Within optB88-vdW, wolframite-type ScTaO4 is found to have a calculated widest gap near the Fermi level of 4.068 eV and a calculated gap between filled and empty levels of 4.068 eV.
Within HSE06, monoclinic Ga3Al5P5As3 (Cm) is found to have a calculated widest gap near the Fermi level of 2.062 eV and a calculated gap between filled and empty levels of 2.062 eV.
Mg2NbIr (F-43m) was studied in r2SCAN, where its calculated widest gap near the Fermi level equals 0.567 eV and its calculated gap between filled and empty levels equals 0.567 eV.
A neutral Se vacancy (site 3 of 4) in CuIn5Se8 (C2) (28-atom cell) was studied in PBEsol, where its calculated widest gap near the Fermi level equals 0.478 eV and its calculated gap between filled and empty levels equals 0.478 eV. Experiment gives undoped CuIn5Se8 (phase not stated) a band gap of 1.32 eV (ordered vacancy compound).